Simulation summary

We ran r²SCAN on a (041) slab of SrAg4Ge2 (space group No. 65) and found that its E_vac − E_F is 3.8 eV.
When La4Te7 (space group No. 111) is calculated with r2SCAN+rVV10, the bulk modulus B is 54 GPa.